According to DFT-PBE, tetragonal HfTiCN [P4/mmm, No. 123] has a cell parameter a of 3.182 Å, a c lattice constant of 4.409 Å, a mass per unit volume of 9.385 g/cm3, an average nearest-neighbor distance ⟨dNN⟩ of 2.205 Å and a minimum interatomic distance of 2.205 Å. At the r²SCAN+D3(BJ) level, rhombohedral Cd₂I₃Cl [R3̄m, No. 166] shows a volume of 34.0 Å³ per atom.